Task: estimate the r2SCAN + transition-state theory with r2SCAN vibrations result for Al₃Ru₂ (I4/mmm) (0.2 at.% excess Ru) (remark: this method missed its lab check on diffusion in compounds; a lower path may exist; uses lower magnetic states in which it wasn't relaxed).
Answer: Arrhenius activation energy at 300 °C of the net-transport (not tracer) diffusivity of Ru (along c) 3.82 eV, log10 of the net-transport (not tracer) diffusivity of Ru in cm²/s at 100 °C (along c) -52.7, log10 of the net-transport (not tracer) diffusivity of Ru in cm²/s at 300 °C (along c) -34.6, log10 of the net-transport (not tracer) diffusivity of Ru in cm²/s at 400 °C (along c) -29.7, prefactor of the net-transport (not tracer) diffusivity of Ru (along c) 0.09 cm²/s and activation volume of the net-transport (not tracer) diffusivity of Ru (along c) 0.95 atomic volumes

Q: What does HSE06 on r2SCAN+rVV10 geometries give for wurtzite GaN co-doped with Zn (33.3% of cation sites) and Ta (16.7% of cation sites) (stress-free, one quasi-random Ga24Zn16Ta8N48 cell, lowest unconstrained path found for polarization reversal in 48 formula units) (remark: not checked against measurements)?
A: The switching barrier is 45.0 meV per formula unit.

Task: estimate the r2SCAN on r2SCAN+rVV10 geometries result for a surface N atom (bonded to 3 Si; 1.7 Å below the surface's top heavy atom; N-Si 1.70 to 1.75 Å; one of 9 alike) of bare (0001)-oriented β-Si₃N₄ surface (remark: the surface is metastable, as it has a lower form).
Answer: Bader charge of N (ground state) -2.31 e and Bader charge of N (with the core hole, counting its charge) -1.74 e

Q: What does optB88-vdW//r2SCAN+rVV10 give for MoO2Cl2 adsorbed on a full inhibitor layer of 2,2,6,6-tetramethyl-3,5-heptanedione (enol) (bound by Hthd → C11H19O2* + ½ H2; 1.3 per nm²), less one molecule per cell, on clean molybdenum (110) surface (1.54 nm² cell) (remark: not checked against measurements)?
A: The molecular adsorption energy (negative if bound) is -4.45 eV.

Q: What does PBE0-D3(BJ)//ωB97X-D3(BJ) give for the gas-phase dissociative electron attachment e⁻ + CoF2Cl → CoFCl⁻ + F (remark: not checked against measurements)?
A: The thermochemical threshold energy at 0 K is 0.83 eV.

Q: What does DFT-r2SCAN give for an In atom (bonded to 6 O; 3.80 Å from the defect) at interstitial H (charge +1; as a hydroxyl; nearest metals In at 2.6 Å, In at 2.8 Å, In at 2.9 Å, In at 3.2 Å and In at 3.3 Å) in a-In₂O₃ (remark: such values missed their lab check, which had only other elements; a learned potential made the glass)?
A: The quadrupole coupling C_Q of ¹¹⁵In is -137 MHz and the field-gradient asymmetry η is 0.89.

Task: estimate the rev-vdW-DF2 result for H adatom on Si-terminated NiSi₂(111) (remark: this method missed its lab check).
Answer: formation energy (against H2(g)) -0.28 eV

Q: What does HSE06 on r2SCAN+rVV10 geometries give for monoclinic (P21/c) HfO2 with Gd on 6.25% of the cation sites, Sc on 6.25% of the cation sites and compensating vacancies on 3.12% of the O sites (stress-free, one quasi-random Hf28Gd2Sc2O62 cell) (remark: not checked against measurements; 4f levels left out)?
A: The highest filled level relative to the polar Pca21 phase's (aligned at the anions) is -0.05 eV and the lowest empty level relative to the polar Pca21 phase's (aligned at the anions) is 0.31 eV.

Q: What does r2SCAN+rVV10//rev-vdW-DF2 give for monatomic hydrogen adsorbed on the (111) facet of Ir after adsorption of ethyl-Cp groups to an areal density of 1.9 nm⁻² (1.61 nm² cell) (remark: the same calculation in rev-vdW-DF2 missed its lab check on clean surfaces; the clean surface's cell may differ in width)?
A: The change in adsorption energy from the clean surface (positive if weaker) is 0.19 eV.

Task: estimate the ωB97X-D3(BJ) result for the product complex of the gas-phase protolysis RuCp2 + HI → RuCpI + CpH (singlet).
Answer: H-C distance (bond that the reaction forms) 1.09 Å and H-C Mayer bond order (bond that the reaction forms) 0.95

Task: estimate the ωB97M-V/SMD//B3LYP-D4 result for the intermediate in the aqueous cleavage of the Si-N bond of Si(NHSiH3)(OH)2-NHSiH3 (a cluster model of silicon nitride) by H3PO4 (3 further explicit waters, etchant at 1 mol/L, associative path; at this point: adduct).
Answer: Si-N Wiberg bond order (bond to the leaving group) 0.41, intrinsic atomic orbital charge on the central Si 1.79 e and intrinsic atomic orbital charge on the leaving N -0.93 e

Q: What does DFT-r2SCAN give for the point defect Mg(Si) in 4H-carborundum (on the quasi-cubic site of Si, net spin 3 μB at charge +1 and 2 μB at charge 0)?
A: The mass-weighted displacement ΔQ between the charge states (+1/0) is 0.57 amu^½ Å and the largest displacement of an atom between the charge states (+1/0) is 0.05 Å.